DFT results

| Formula | Symmetry | Functional | ΔHf [eV atom⁻¹] |
|---|---|---|---|
| YInCO | R-3m | MACE-MPA-0 (machine-learned potential) | -1.15 |